DFT results

formula & space group & system & theory & frequency below which phonons contribute 50% of κ$_L$ [cm-1] & frequency below which phonons contribute 90% of κ$_L$ [cm-1] \\
\hline
Ca$_2$NiMnO$_6$ & No. 149 & temperature: 300 K & r2SCAN+U & 115 & 222 \\
Y$_2$Te$_3$ (yttrium(III) telluride) & No. 70 & temperature: 300 K & r2SCAN+rVV10 & 30 & 84 \\
La$_2$OSe$_2$ & No. 14 & temperature: 300 K & r2SCAN & 39 & 111 \\
B2 MnNi & Pm-3m & at 600 K & r2SCAN & 154 & 223 \\